Simulation summary

r2SCAN with spin–orbit coupling run on SrZnGe2O6 [#15] finished: hole-band spin splitting = 0.00 meV, linear-in-k valence-band spin-splitting parameter = 0.00 eV Å, spin-splitting energy ΔE (CB) = 0.00 meV, conduction-band spin-splitting coefficient α = 0.00 eV Å
r2SCAN+rVV10 shifted to the HSE06 gap run on C8H24N4P4 [#88] finished: E_onset (direct absorption, α = 1/μm) = 6.06 eV, calculated onset–gap separation (E_onset − E_gap) = 0.56 eV, E_onset (direct absorption, α = 10/μm) = 7.09 eV, 589 nm absorption coefficient due to k-conserving transitions = 0.00 per μm, photovoltaic efficiency limit of a 0.5 μm film from direct optical transitions = 0.0 %
r²SCAN run on Mo5Pt4 [#139] finished: unscreened free-carrier plasma energy ħω_p = 4.31 eV, lowest of the three principal unscreened plasma energies = 4.21 eV, energy of the lowest plasmon mode = 13.09 eV, LSPR quality factor −ε′/ε″ (λ = 633 nm) = 0.20, αs (opaque sample) = 30 %, light transmittance τv of a 10 nm layer = 13 %
r2SCAN+rVV10 run on C2H12FeN10O6 [#2] finished: elastic constant C11 = 60.1 GPa, elastic constant C12 = 25.9 GPa, elastic constant C13 = 31.0 GPa, elastic constant C22 = 26.9 GPa, elastic constant C23 = 22.8 GPa, elastic constant C33 = 104 GPa
r²SCAN run on Ca2Rh3Ge [R-3m] finished: Bader partial charge averaged over Ca sites = 1.32 e, Bader partial charge averaged over Rh sites = -0.83 e, Bader partial charge averaged over Ge sites = -0.14 e
r2SCAN+rVV10 run on PaHSe2 [#160] finished: electron DOS mass mde = 10 m_e, effective density of states at the conduction band edge at 300 K = 8.4e+20 cm^-3, E_CB2 − E_CB1 = 0.25 eV, mh* = 1.2 m_e, density of states effective mass of holes = 4.4 m_e, NV (300 K) = 2.3e+20 cm^-3
r²SCAN run on Rh3PdSn4 [#6] finished: real part of the dielectric function at 633 nm = 0.04, ε″(633 nm) = 19
r²SCAN run on Gd2GeO5 [#14] finished: effective hole mass along a direction tilted 5° from the normal to the a–b plane = 1.1 m_e, b-axis hole effective mass = 8.0 m_e, hole eff. mass (5° from a) = 15 m_e
r2SCAN shifted to the HSE06 gap run on SrHf15O31 [P1] finished: E_onset (direct absorption, α = 1/μm) = 5.10 eV, calculated onset–gap separation (E_onset − E_gap) = 0.29 eV, E_onset (direct absorption, α = 10/μm) = 6.40 eV, 589 nm absorption coefficient due to k-conserving transitions = 0.00 per μm, photovoltaic efficiency limit of a 0.5 μm film from direct optical transitions = 0.0 %
r²SCAN run on Na2Re3S6 [#15] finished: energy above hull (E_hull) = 0.0 meV per atom, crystal binding energy relative to isolated atoms = 4.74 eV atom⁻¹, mass per unit volume = 5.96 g/cm³, ΔEf with SOC = -0.849 eV atom⁻¹
r²SCAN run on BaCuSi3 [#107] finished: ΔEf = -0.25 eV atom⁻¹
r²SCAN run on Pd8Ge2Sb [C2/m] finished: Pd 4d contribution to N(EF) in states per eV per Pd atom = 0.28, Ge 4s contribution to N(EF) in states per eV per Ge atom = 0.078, Ge 4p contribution to N(EF) in states per eV per Ge atom = 0.42, Sb 5s contribution to N(EF) in states per eV per Sb atom = 0.080, Sb 5p contribution to N(EF) in states per eV per Sb atom = 0.48